Calculated properties

## In₂GaB₃Al₂P₈ (space group Pm)
DFT (PBEsol) results
energy of formation: -0.1 eV/atom

## ordered CdSe₀.₅Te₀.₅ (space group P3m1)
r2SCAN+D3(BJ) results
remark: doubtful: it includes the strain energy of another functional's geometry
energy of formation: -0.6 eV/atom